Calculated properties

The initial uptake of MoCl5 after the inhibitor aniline (100 Pa; a full layer wherever it stays) on bare Mo(110) versus dried amorphous SiO2, with strained, exposed Si and 1.4 free OH per nm² (precursor at 10 Pa) was studied in transition-state theory on optB88-vdW//r2SCAN+rVV10 (no better than guessing on published processes) (remark: r2SCAN+rVV10 missed its lab check on sticking probabilities; first steps on ideal surfaces, not a film's selectivity; one patch of a glass that a learned potential made; the slab has a lower form; this approach missed its lab check on selectivity; uptake on dried SiO2 is rough), where its log10 of the uptake rate on Mo(110) over that on dried SiO2 (550 °C) equals -1.8.